We ran SevenNet-l3i5+D3(BJ) (machine-learned potential) on NbRhPb [F4̄3m, No. 216] and found that its lowest optical phonon at the zone centre (negative if imaginary) is 142.4 cm⁻¹.
When NbTa2C2 [R-3m] (on the lattice of NbV2C2) is calculated with r²SCAN, the resistivity from phonons at 300 K (in the basal plane) is 12.72 μΩ cm, the resistivity from phonons at 300 K (along c) is 6.550 μΩ cm, the electron-phonon coupling constant λ is 0.311 and the electrons' mean free path at 300 K is 13.78 nm.
When CsRbPb₂STe₂ [Cm, No. 8] is calculated with TPSS, the volume is 44.8 Å³ per atom.
When LaNiGe2Si [I4mm] is calculated with LDA, the density of states within about 0.2 eV of the Fermi level is 0.252 states/eV per atom.